We ran r2SCAN+rVV10 on a hexagonal WN(0001)/paraelectric BaAl2O4(0001) junction and found that its d_min (film–substrate) is 2.07 Å and its interface dipole potential step ΔV is 2.26 eV.